PBEsol ΔSCF on r2SCAN geometries predicts that Cd on Ga's site next to interstitial Be in wurtzite GaN (P63mc) (charge +1, atom: Be with 3 N at 1.60 to 1.67 Å and 5 Ga at 2.22 to 2.55 Å, part of the defect) (remark: such values missed their lab check, which had only other elements) has a ΔEB(Be 1s) relative to Be_Ga (q = -1) of 1.89 eV.